Calculated properties

1. BiMn2O2(AsO4) (space group Pnma), transition: Néel: r2SCAN+U fit to orders Curie-Weiss temperature by the fit to orders -64 K
2. NaLi2BP2O8 (space group P-1): diffusion Monte Carlo on cohesion (with LDA's fixed nodes) cohesive energy by diffusion Monte Carlo 5.34 eV per atom
3. BaZn(CO3)2 (space group R3): r2SCAN+rVV10 density 4.42 g/cm³, energy above competing phases 27 meV/atom, cohesive energy 5.67 eV/atom
4. calcite-type aluminum orthoborate: G0W0@r2SCAN calculated least direct gap by G0W0 with spin-orbit coupling 9.58 eV, calculated excess of the least direct gap over the band gap by G0W0 with spin-orbit coupling 0.13 eV